At the r2SCAN level, P3Pt4Th2 (I-4m2) shows a bulk modulus of 172 GPa.
According to r2SCAN, AlGeP (P3m1) has a bulk modulus of 83 GPa.
According to r2SCAN+rVV10, InSn2Sb (I-42d) has a bulk modulus of 42 GPa.
At the r2SCAN level, Al2SeTe2 (Imm2) shows a bulk modulus of 26 GPa.
According to r2SCAN, BiGdO3 (Pnma) has a bulk modulus of 115 GPa.
At the r2SCAN level, As3NSn2Zn2 (C2) shows a bulk modulus of 75 GPa.
According to r2SCAN, CoMn2 (Imma) has a bulk modulus of 123 GPa.
At the r2SCAN+rVV10 level, Hg2Se4Sn (I-4) shows a bulk modulus of 35 GPa.
At the r2SCAN+rVV10 level, CaMgP2Sr (Cmc21) shows a bulk modulus of 50 GPa.
According to r2SCAN, Na5SiP3 (P21/c) has a bulk modulus of 33 GPa.
At the r2SCAN level, Fe2W (I4/mmm) shows a bulk modulus of 232 GPa.
According to r2SCAN, AsCrLaO (P4/nmm) has a bulk modulus of 78 GPa.
At the r2SCAN level, Al3Cs2F12Na (R-3m) shows a bulk modulus of 55 GPa.
At the r2SCAN level, Mg3SiO4F2 (Pnma) shows a bulk modulus of 122 GPa.
According to r2SCAN, cubic antiperovskite Ca3GeO (Pm-3m) has a bulk modulus of 65 GPa.
According to r2SCAN, Al2InP3 (Imm2) has a bulk modulus of 83 GPa.
At the r2SCAN level, As4Sr3 (Fdd2) shows a bulk modulus of 41 GPa.
At the r2SCAN level, BiClO2Zn (P21/m) shows a bulk modulus of 41 GPa.
At the r2SCAN level, Mn2NZn (Cmcm) shows a bulk modulus of 104 GPa.
At the r2SCAN level, MnFe2B4 (Immm) shows a bulk modulus of 233 GPa.
At the r2SCAN level, BaLa2MnS5 (I4/mcm) shows a bulk modulus of 59 GPa.
According to r2SCAN+rVV10, (HPOI3)(AsF6) (Pnma) has a bulk modulus of 13 GPa.
According to PBEsol, MgRhSb (F-43m) has a bulk modulus of 108 GPa.
According to r2SCAN, Al2GeZr (I-4m2) has a bulk modulus of 110 GPa.